Computed values

Task: estimate the r²SCAN result for Sr₂Ir₄SnSb₃ (strontium iridium tin antimonide) in P-4m2, #115.
Answer: density of states N(E) averaged over approximately E_F ± 0.4 eV 0.516 states/eV per atom

Q: What does r²SCAN give for Al_{Ni} (next to 4 Ir and 8 Ni) in intermetallic IrRhNi₂ in P4mm, #99 (1 in 16)?
A: The density of states N(E) averaged over approximately E_F ± 0.4 eV is 1.243 states/eV per atom, the spin polarization ratio near the Fermi energy is -21.54 % and the largest single-site spin moment (m_max) is 0.808 Bohr magnetons.

Q: What does GAM give for intermetallic RuRh₂Al₃ in P4/mmm, #123?
A: The density of states N(E) averaged over approximately E_F ± 0.4 eV is 0.337 states/eV per atom.

Task: estimate the GGA-PBEsol result for ScRh₂NiB (scandium rhodium nickel boride) in P4/mmm, #123.
Answer: density of states N(E) averaged over approximately E_F ± 0.4 eV 0.168 states/eV per atom

Q: What does HSE give for C substituting for N in GaAlNP in P-4m2 (1 in 8)?
A: The density of states N(E) averaged over approximately E_F ± 0.4 eV is 0.136 states/eV per atom.

Task: estimate the HSE result for Nb₅Te (niobium telluride) in Cmmm, #65.
Answer: density of states N(E) averaged over approximately E_F ± 0.4 eV 0.545 states/eV per atom

Q: What does HISS give for BaRh₃Ge₂ (barium rhodium germanide) in P6/mmm, #191?
A: The density of states N(E) averaged over approximately E_F ± 0.4 eV is 0.256 states/eV per atom.

Task: estimate the AM05 result for V_{Ge}× (next to 1 C) in Sn₂Ge₃C in Cm, #8 (30-atom cell) (remark: doubtful: the average over energy may be far from the value at the Fermi level itself, and can even change the other way).
Answer: density of states N(E) averaged over approximately E_F ± 0.4 eV 0.237 states/eV per atom

Q: What does GGA-PBEsol give for antiperovskite Co3SnC in Pm-3m?
A: The density of states N(E) averaged over approximately E_F ± 0.4 eV is 0.835 states/eV per atom, the spin polarization ratio near the Fermi energy is -8.50 % and the largest single-site spin moment (m_max) is 0.491 Bohr magnetons.

Task: estimate the r2SCAN+SOC result for a neutral La vacancy (site 1 of 3) in La5Si2Sb in Fmmm (32-atom cell) (remark: doubtful: the cells may differ in a second way, such as a distortion that only some of them made, so their differences needn't come from the stated change).
Answer: density of states N(E) averaged over approximately E_F ± 0.4 eV 1.083 states/eV per atom

Task: estimate the HSE result for V_{S}× (site 1 of 3) in Ag₃TeS₃ in P2₁/m, #11 (28-atom cell).
Answer: density of states N(E) averaged over approximately E_F ± 0.4 eV 0.227 states/eV per atom

Task: estimate the r2SCAN+rVV10 result for Cl_{O} (next to 1 Hf and 2 Nb) in HfNb₂VO₈ (hafnium niobium vanadium oxide) in Cmmm, #65 (1 in 16).
Answer: density of states N(E) averaged over approximately E_F ± 0.4 eV 0.174 states/eV per atom, spin polarization ratio near the Fermi energy 94.39 %, total spin magnetic moment of the cell 5 Bohr magnetons and largest single-site spin moment (m_max) 1.904 Bohr magnetons

Q: What does N12 give for Ca₂Rh₄InSb₃ (calcium rhodium indium antimonide) in C222, #21?
A: The density of states N(E) averaged over approximately E_F ± 0.4 eV is 0.609 states/eV per atom.

Q: What does r²SCAN give for a neutral Ge vacancy (site 1 of 2) in SrLaIr4Ge4 in P4/mmm (30-atom cell)?
A: The density of states N(E) averaged over approximately E_F ± 0.4 eV is 0.372 states/eV per atom.

Q: What does HSE give for Na_{Li} in LiEuH₃ (lithium europium hydride) in Pm-3m, #221 (1 in 7)?
A: The density of states N(E) averaged over approximately E_F ± 0.4 eV is 0.002 states/eV per atom, the total spin magnetic moment of the cell is 49 Bohr magnetons and the largest single-site spin moment (m_max) is 6.883 Bohr magnetons.

Task: estimate the LDA result for Sc_{La} in orthorhombic CuLa₂O₄ (1 in 8).
Answer: density of states N(E) averaged over approximately E_F ± 0.4 eV 0.165 states/eV per atom